Simulation summary

According to GGA-PBEsol, triclinic Sr4PSbICl (space group P1) has a hole mass (harmonic mean over directions) of 0.481 m_e and an energy relative to the P2/m order of 4.102 meV/atom.

At the r²SCAN level, hexagonal ZnWN2 (space group P63/mmc) shows a hole mass (harmonic mean over directions) of 0.647 m_e, a shear modulus (Hill average) of 126.3 GPa, a Young's modulus (Hill average) of 330.8 GPa, an elastic constant C11 of 582.2 GPa and an elastic constant C12 of 209.8 GPa.

According to GGA-PBEsol, y-yttrium disilicate has a hole mass (harmonic mean over directions) of 4.236 m_e.

At the PBEsol+D3+SOC level, rhombohedral selenium (space group R-3) (at 3 GPa) shows a hole mass (harmonic mean over directions) of 1.485 m_e. When Se (trigonal, P3121) at ambient pressure is measured, the hole mass is 1.4 m_e (density-of-states).